| formula | symmetry | case | functional | remark | density of states within about 0.2 eV of the Fermi level [states/eV per atom] |
|---|---|---|---|---|---|
| (010)-oriented AuCa$_{2}$Pt surface | P2$_{1}$/m, No. 11 | thickness t = 4.4 Å | r2SCAN | - | 0.485 |
| HfTiCu3 | P4/nmm | (100) surface, 9.5 Å film | r2SCAN | - | 0.628 |
| Mg2NiAg | Fm-3m | (110) surface, 11.1 Å film | PBEsol | - | 0.447 |
| (11$\bar{2}$0)-oriented δ-Al$_{3}$Pd$_{2}$ surface | - | thickness t = 4.2 Å | r²SCAN+D3(BJ) | - | 0.599 |
| La2Sc | R32 | (10-10) surface, 7.1 Å film | r²SCAN+SOC | - | 1.622 |
| HfTa4Si3 | I4/mcm | (101) surface, 6.8 Å film | r²SCAN+SOC | - | 0.587 |
| Bi$_{2}$Nb$_{4}$Si | - | (100)-oriented film, roughly 10 angstroms thick, using the ordered phase's crystallographic axes, outermost niobium atoms replaced by tantalum | SOGGA | - | 0.652 |
| V6Au | R-3 | (10-10) surface, 16.1 Å film | AM05 | - | 1.095 |
| SrScPt2Zn | I-4m2 | (100) surface, 10.4 Å film | HSE12s | - | 0.340 |
| (100)-oriented Ag$_{5}$InSr surface | I$\bar{4}$m2, No. 119 | thickness t = 3.6 Å | r²SCAN+D4 | doubtful | 0.451 |
| Zr2Ti3Si4 | P21/c | (010) surface, 13.5 Å film | HSE06 | - | 0.500 |
| (001)-oriented Ag$_{4}$Zr surface | Immm, No. 71 | thickness t = 14.5 Å | r²SCAN+SOC | - | 0.444 |